{"compound": "amorphous Ga-Zn oxide (Ga:Zn = 5:1)", "system": "Ga atom (bonded to 5 O at 1.88 to 2.02 Å) (the lower in coupling of 2 such), defect-free, quenched sample 8", "method": "HSE06 on r2SCAN geometries", "remark": "such values missed their lab check; a learned potential made the glass", "⁷¹Ga quadrupole coupling C_Q (eQV_zz/h) [MHz]": -17.5}
{"compound": "glassy Ga2O3", "system": "Ga atom (bonded to 5 O; to 6 O without the defect; 3.90 Å from the defect) at an O vacancy (charge +2; the missing O was bonded to 3 Ga; nearest metals Ga at 1.9 Å, Ga at 2.1 Å, Ga at 2.4 Å, Ga at 3.5 Å and Ga at 3.5 Å)", "method": "DFT-r2SCAN", "remark": "such values missed their lab check; a learned potential made the glass", "⁷¹Ga quadrupole coupling C_Q (eQV_zz/h) [MHz]": 14.5, "quadrupolar asymmetry": 0.70}
{"compound": "amorphous InGaO_x (In/Ga = 1/2)", "system": "Ga atom (bonded to 4 O; to 5 O without the defect; 2.58 Å from the defect) at an O vacancy (charge +2; the missing O was bonded to 1 In and 2 Ga; nearest metals In at 2.4 Å, Ga at 2.5 Å, Ga at 2.6 Å, Ga at 2.8 Å and Ga at 3.2 Å)", "method": "LAK on r2SCAN geometries", "remark": "such values missed their lab check; a learned potential made the glass; includes a lasting rearrangement of the glass; the sign means little, as η is near 1", "⁷¹Ga quadrupole coupling C_Q (eQV_zz/h) [MHz]": -25.0}
{"compound": "amorphous InGaO_x (In/Ga = 1/5)", "system": "Ga atom (with a share of the trapped electrons; neighbours O at 1.87, 1.89 and 1.91 Å; nearest metal In at 2.74 Å; 1.62 Å from the defect) at an O vacancy (charge 0; the missing O was bonded to 1 In and 2 Ga; nearest metals Ga at 1.6 Å, Ga at 2.1 Å, In at 2.2 Å, Ga at 3.0 Å and Ga at 3.3 Å)", "method": "DFT-r2SCAN", "remark": "such values missed their lab check; a learned potential made the glass", "⁷¹Ga quadrupole coupling C_Q (eQV_zz/h) [MHz]": 23.9, "quadrupolar asymmetry": 0.13}
{"compound": "amorphous GaZnO_x (Ga/Zn = 1/2)", "system": "Ga atom (bonded to 4 O; 2.65 Å from the defect) at an O vacancy (charge +2; the missing O was bonded to 2 Ga and 2 Zn; nearest metals Zn at 2.1 Å, Ga at 2.5 Å, Ga at 2.6 Å, Ga at 2.6 Å and Zn at 2.7 Å)", "method": "LAK on r2SCAN geometries", "remark": "such values missed their lab check; a learned potential made the glass", "⁷¹Ga quadrupole coupling C_Q (eQV_zz/h) [MHz]": 23.6}
{"compound": "amorphous GaZnO_x (Ga/Zn = 2/1)", "system": "Ga atom (bonded to 4 O at 1.78 to 1.91 Å), defect-free, quenched sample 7", "method": "HSE06 on r2SCAN geometries", "remark": "such values missed their lab check; a learned potential made the glass", "⁷¹Ga quadrupole coupling C_Q (eQV_zz/h) [MHz]": 21.7}
{"compound": "amorphous In-Ga-Zn-O (In:Ga:Zn = 1:2:1)", "system": "Ga atom (bonded to 4 O; 3.85 Å from the defect) at an O vacancy with two H 2.2 and 4.7 Å away (charge +2; as one H on metal and a hydroxyl; the missing O was bonded to 2 In, 1 Ga and 1 Zn; the metals nearest to the vacant site are Zn at 2.0 Å, Ga at 2.1 Å, In at 2.5 Å, In at 2.9 Å and Ga at 3.2 Å)", "method": "DFT-r2SCAN", "remark": "such values missed their lab check; a learned potential made the glass; the sign means little, as η is near 1", "⁷¹Ga quadrupole coupling C_Q (eQV_zz/h) [MHz]": 17.6, "quadrupolar asymmetry": 0.90}
{"compound": "amorphous In-Ga-Zn-O (In:Ga:Zn = 2:3:1)", "system": "Ga atom (with a share of the trapped electrons; neighbours O at 1.86, 1.88 and 1.94 Å; nearest metal In at 3.07 Å; 1.67 Å from the defect) at an O vacancy (charge 0; the missing O was bonded to 2 In and 2 Ga; nearest metals Ga at 1.7 Å, In at 1.9 Å, Ga at 2.6 Å, In at 2.7 Å and Ga at 3.6 Å)", "method": "LAK on r2SCAN geometries", "remark": "such values missed their lab check; a learned potential made the glass", "⁷¹Ga quadrupole coupling C_Q (eQV_zz/h) [MHz]": -8.9, "quadrupolar asymmetry": 0.72}
{"compound": "amorphous In-Ga-Zn-O (In:Ga:Zn = 3:2:1)", "system": "Ga atom (bonded to 5 O; 3.79 Å from the defect) at an O vacancy holding two H (charge 0; as two H on metals; the missing O was bonded to 2 In and 2 Ga; nearest metals Ga at 1.6 Å, Ga at 1.9 Å, In at 2.9 Å, In at 3.4 Å and In at 3.5 Å)", "method": "HSE06 on r2SCAN geometries", "remark": "such values missed their lab check; a learned potential made the glass; includes a lasting rearrangement of the glass", "⁷¹Ga quadrupole coupling C_Q (eQV_zz/h) [MHz]": -18.7}
{"compound": "amorphous In-Ga-Zn-O (In:Ga:Zn = 2:1:2)", "system": "Ga atom (bonded to 4 O; 3.47 Å from the defect) at interstitial H (charge +1; as a hydroxyl; nearest metals Zn at 2.5 Å, Ga at 2.5 Å, Zn at 2.5 Å, In at 2.7 Å and In at 2.7 Å)", "method": "DFT-r2SCAN", "remark": "such values missed their lab check; a learned potential made the glass; includes a lasting rearrangement of the glass", "⁷¹Ga quadrupole coupling C_Q (eQV_zz/h) [MHz]": 29.4, "quadrupolar asymmetry": 0.28}
{"compound": "amorphous In-Ga-Zn oxide (In:Ga:Zn = 1:4:1)", "system": "Ga atom (bonded to 4 O; 3.01 Å from the defect) at an O vacancy holding one H (charge -1; as H on metal; the missing O was bonded to 1 In, 1 Ga and 2 Zn; nearest metals Zn at 1.9 Å, Zn at 2.0 Å, Ga at 2.2 Å, In at 2.2 Å and Ga at 3.4 Å)", "method": "DFT-r2SCAN", "remark": "such values missed their lab check; a learned potential made the glass; metals trap two of the electrons, and in HSE06 such forms are almost never as stable as charge +1; includes a lasting rearrangement of the glass", "⁷¹Ga quadrupole coupling C_Q (eQV_zz/h) [MHz]": 9.7, "quadrupolar asymmetry": 0.56}
{"compound": "amorphous Ga-Zn oxide (Ga:Zn = 1:1)", "system": "Ga atom (bonded to 4 O; 3.47 Å from the defect) at an O vacancy holding two H (charge +2; as one H on metal and a hydroxyl; the missing O was bonded to 2 Ga and 1 Zn; nearest metals Ga at 1.9 Å, Ga at 1.9 Å, Ga at 3.5 Å, Zn at 3.8 Å and Ga at 3.8 Å)", "method": "LAK on r2SCAN geometries", "remark": "such values missed their lab check; a learned potential made the glass; includes a lasting rearrangement of the glass", "⁷¹Ga quadrupole coupling C_Q (eQV_zz/h) [MHz]": 11.8}
{"compound": "amorphous InGaZnO4 of low density (5.53 g/cm³)", "system": "Ga atom (bonded to 4 O; to 5 O without the defect; 2.44 Å from the defect) at an O vacancy with one H 4.3 Å away (charge +1; as H on metal; the missing O was bonded to 3 Ga and 1 Zn; the metals nearest to the vacant site are Ga at 2.1 Å, Zn at 2.2 Å, Ga at 2.4 Å, Ga at 2.5 Å and Ga at 3.1 Å)", "method": "LAK on r2SCAN geometries", "remark": "such values missed their lab check; a learned potential made the glass; the structure isn't a minimum in HSE06", "⁷¹Ga quadrupole coupling C_Q (eQV_zz/h) [MHz]": -16.0}
{"compound": "amorphous In-Ga-Zn oxide (In:Ga:Zn = 2:1:3)", "system": "Ga atom (bonded to 4 O; 2.97 Å from the defect) at an O vacancy holding one H (charge +1; as H on metal; the missing O was bonded to 2 In and 1 Ga; nearest metals In at 2.1 Å, In at 2.3 Å, Ga at 2.7 Å, Zn at 3.0 Å and Ga at 3.2 Å)", "method": "LAK on r2SCAN geometries", "remark": "such values missed their lab check; a learned potential made the glass; includes a lasting rearrangement of the glass", "⁷¹Ga quadrupole coupling C_Q (eQV_zz/h) [MHz]": 10.5}